Simulation summary

| Compound | Space group | System | Method | Remark | Result |
|---|---|---|---|---|---|
| surface reaction Al(CH3CH(CH2)CH3)3F(ads) + IrF5(ads) → Al(CH3CH(CH2)CH3)2F(ads) + Ir(CH3CH(CH2)CH3)F5(ads) on IrAl(110) with Al/Ir termination | - | - | rev-vdW-DF2 | this method missed its lab check; a bond is so stretched that an adsorbate may be little more than its pieces; the barrier may be far too high, as the path may not begin at the reactant's lowest pose; the path may not begin at the reactant's pose; only an estimate, as no saddle converged | transition-state energy relative to the separately adsorbed reactants 1.04 eV |
| 4H-SiC | P63mc | Al on Si's site next to Al on Si's site, 4H polytype, charge -1, spin 1/2, on the hexagonal site of Si and the hexagonal site of Si, about Cs symmetry, nucleus: Si with 4 C at 1.87 to 1.90 Å, 4.77 Å from the atom with the most spin, mean of 2 alike | HSE06 | - | atomic spin population (Voronoi partitioning) 0.009 electrons; N_s↑ − N_s↓ in the atom's PAW sphere -0.002 electrons; local p-channel spin population (PAW-sphere projection) 0.005 electrons; d contribution to the site's PAW-sphere spin magnetisation 0.006 electrons |
| an O vacancy near the interface of amorphous La2O3 on amorphous HfO2 | - | 5.2 Å into the amorphous HfO2 from interface 2, at a site bonded to 3 Hf | HSE06 | one site in one model; a metastable level; the glass itself may hold the carrier; includes a wider rearrangement of the stack; not converged with the cell's size; a lower structure may be missing; this method missed its lab check; includes rebonding | vertical defect level above the valence band edge of amorphous La2O3, charge state +1 to +2 2.35 eV; Franck-Condon relaxation energy in charge state +2 after the vertical transition from +1 1.52 eV; ΔQ = (Σ m_i ΔR_i²)^½ between charge states +2 and +1 6.4 amu^½ Å |
| AuAl2 | Fm-3m | Cr on Au's site | r2SCAN | - | Bader charge on Cr -1.03 e; local magnetic moment on Cr 3.54 μB; relaxation volume 3.1 Å³; shortest chromium-aluminum distance 2.62 angstrom |
| RuTi | Pm-3m | Na migration by the vacancy mechanism, on Ru's site, paired with a vacancy of Ru | optB86b-vdW on r2SCAN geometries | not checked against measurements; an upper bound; activation energies built on it missed their lab check | migration energy for three-dimensional diffusion 3.91 eV; maximum saddle-point energy of the dopant-moving jumps, with the lowest dopant–vacancy pair as zero 1.69 eV |
| MoCp(CO)2(NO) adsorbed on Mo(321) precovered with 10.8 H per nm² | - | cell cross-section 1.67 nm^2 | optB88-vdW//rev-vdW-DF2 | the same calculation in rev-vdW-DF2 missed its lab check on clean surfaces; an adsorbed state may be short-lived; it may split as it lands | ΔE_ads relative to the clean surface (positive = weaker adsorption) 1.67 eV |
| wurtzite AlN | - | nearest-neighbor Be_Al–Mg_Al pair, charge 0, spin 1, about C1 symmetry, nucleus: Be with 3 N at 1.68 to 1.70 Å, part of the defect, 2.58 Å from the atom with the most spin | r2SCAN on HSE06 geometries | - | isotropic hyperfine coupling constant for ⁹Be 3.97 MHz; axial component b of the beryllium-9 hyperfine tensor (A∥ = A_iso + 2b) -0.38 MHz; ⁹Be quadrupole coupling constant 1.95 MHz; atomic spin population (Voronoi partitioning) 0.000 electrons |
| monoclinic ZrO2 | P21/c | Ni_Zr center, net spin moment: 2 μB for charge +2, 1 μB for charge +1, metastable defect configuration for charge +1 | r2SCAN | the same atoms are lower as another defect; one charge would lose its carrier to a band; the host also self-traps holes; such energies were too low in their lab check | E_opt (vertical), hole photoionization to the valence band from charge +2 0.55 eV |
| a-InGaZnO (In:Ga:Zn = 3:2:1) | - | 11 O atoms (those within 4 Å of the defect) at an O vacancy holding one H (charge +1; as H on metal; the missing O was bonded to 1 In, 2 Ga and 1 Zn; nearest metals Ga at 1.8 Å, In at 2.0 Å, Ga at 2.6 Å, Zn at 3.1 Å and Ga at 3.2 Å) | r2SCAN | not checked against measurements; a learned potential made the glass; without the cell's charged background, about 0.2 eV higher per unit of positive charge | average initial-state O 1s BE shift vs. the same atoms in the defect-free cell 0.09 eV |
| monoclinic HfO2 | - | nearest-neighbor H_i–O_i pair, net spin moment: 1 μB for charge -2, 0 μB for charge -3, metastable defect configuration for charge -2 | HISS + one-dimensional multiphonon theory with HSE06 coupling | one charge is never the lowest (negative U); the pair isn't bound at some charges; such values missed their lab check badly, and real capture can be far faster | electron-capture cross section of the -2 charge state at 300 K, direct multiphonon process 7.9e-20 cm² |
| substitutional F at the O site in a-InGaZnO with In:Ga:Zn = 3:1:2 | - | at an O site originally bonded to Zn at 1.94 Å, Ga at 1.95 Å, Zn at 2.06 Å, In at 2.24 Å, Fermi level at the conduction band minimum, against ½F2 and ½O2 | HSE06 (relaxed in HSE06) | a learned potential made the glass; not checked against measurements; one site in one model; may include the glass's own relaxation; includes a lasting rearrangement of the glass | defect formation energy E^f[X^q] for q = +1 -1.39 eV |
| anatase TiO2 with 1 Zn_Ti + 1 Zn_i per 8 f.u. | - | relaxed to zero stress, lowest-energy configuration sampled, SG P1, axes as in ideal anatase, a ≤ b | LDA | the same calculation in r2SCAN+rVV10 missed its lab check; the cell is polar, so this may be a frozen ferroelectric's response | ratio of the soft-mode dielectric strength to the ionic permittivity along c 0.07 |
| Cu(P(CH3)3)Cp adsorbed on Al-terminated θ-CuAl2(001) precovered with 2.7 CH3CH(CH2)CH3 per nm² | - | cell cross-section 1.83 nm^2 | RPBE//rev-vdW-DF2 | the same calculation in rev-vdW-DF2 missed its lab check on clean surfaces; the search may have missed a lower arrangement of the layer | formation energy (against Cu(P(CH3)3)Cp(g)) 1.00 eV; ΔE_ads relative to the clean surface (positive = weaker adsorption) 1.46 eV |
| zinc-blende GaP | F-43m | P_i center, net spin moment: 0 μB for charge +1, 1 μB for charge 0, metastable defect configuration for charge 0 | HISS | such values missed their lab check | E_rel (q = +1, from the q = 0 geometry) 0.60 eV; Huang–Rhys factor on the q = +1 potential energy surface, starting from the q = 0 structure 39; effective phonon energy ħΩ in charge state +1, along the +1/0 configuration coordinate 15 meV; E_rel (q = 0, from the q = +1 geometry) 0.31 eV; Huang–Rhys factor on the q = 0 potential energy surface, starting from the q = +1 structure 20; effective phonon energy ħΩ in charge state 0, along the +1/0 configuration coordinate 15 meV |
| α-cristobalite SiO2(101) at a hydroxyl coverage of 4.9 nm⁻² (one OH per silanol Si) | - | reaction O-H* + AlH3(NMe3) → O-AlH2(NMe3)* + H2 (first ligand exchange), slab area 1.63 nm² per cell | r2SCAN+rVV10 | - | slab HOMO energy vs. vacuum before reaction -8.31 eV; E_LUMO of the slab vs. vacuum (before the step) -1.59 eV; E_HOMO − E_vac of the slab after the reaction step with any gaseous product removed -6.97 eV; E_LUMO − E_vac of the slab after reaction, with any gaseous byproduct removed -0.97 eV |
| ZnO, layered hexagonal, buckling suppressed by constraint, Cd dopant on 8.33% of cation sites | - | ε_xx = ε_yy = +3% referred to the wurtzite phase's (0001) plane, one SQS realization, Zn44Cd4O48 | r2SCAN+rVV10 | - | ECN of Zn 3.7; average bond length l_av of Zn 1.958 angstrom; ECN of Cd 4.4; average bond length l_av of Cd 2.176 angstrom; ECN of O 3.7; average bond length l_av of O 1.969 angstrom |